DFT results

formula & symmetry & case & functional & remark & result \\
\hline
α-titanium & - & (0001) in-plane biaxial strain of +0.5% & GFN1-xTB (tight binding) & without LO-TO splitting & highest Γ-point phonon frequency 303 cm⁻¹ \\
TaMoN$_{2}$ & P$\bar{6}$m2, #187 & - & PET-OMat-S (machine-learned potential) & - & C$_{44}$ 186.1 GPa \\
MgZnGe$_{2}$O$_{6}$ & Cm, #8 & - & DFT-PBEsol & doubtful & hole effective mass (harmonic mean over directions) 1.892 m0 \\
Cd$_{2}$LaSbO$_{6}$ & R$\bar{3}$, #148 & - & DFT-PBEsol & - & lowest q = 0 optical phonon frequency ν$_{opt}$ (minus sign if imaginary) 70.11 cm⁻¹; average high-frequency dielectric constant 4.692; directionally averaged long-wavelength refractive index 2.166 \\
Al$_{3}$NP$_{2}$ & C222, #21 & under uniaxial strain of +2% in the [100] direction, other dimensions fixed & DFT-PBEsol & - & ⟨d$_{NN}$⟩ 2.108 Å; minimum first-shell coordination distance d$_{min}$ of P 2.312 Å; largest P–ligand distance in the first coordination shell 2.377 Å \\
H$_{4}$MgCdO$_{4}$ & - & free-standing 2D crystal & DFT-PBE & - & electron affinity 1.38 eV \\
In6P5Sb & Cm & +1% uniaxial strain along [100], other dimensions held & PET-OMAD-S (machine-learned potential) & - & energy relative to the unstrained structure 0.724 meV/atom; stress along the uniaxial loading direction (positive for tension) 0.864 GPa \\
AlCl3 & R-3c & - & PET-OMat-S+D3(BJ) (machine-learned potential) & - & G$_{Hill}$ 35.61 GPa; Young's modulus (Voigt–Reuss–Hill average) 84.31 GPa; C$_{11}$ 81.25 GPa; C$_{12}$ 11.94 GPa; C$_{13}$ 28.59 GPa; C$_{33}$ 109.8 GPa \\